Ba<sub>2</sub>Cu<sub>2</sub>Se<sub>3</sub> (Pbam)
functional: r²SCAN
total magnetic moment per atom: 0.00 μB per atom